PET-OMat-S (machine-learned potential) predicts that Sn2InCu9 (P-6m2) has a bulk modulus B of 86 GPa.

HSE06 hybrid DFT predicts that FeCdRbCsH6 (P3m1) has a bulk modulus B of 23 GPa.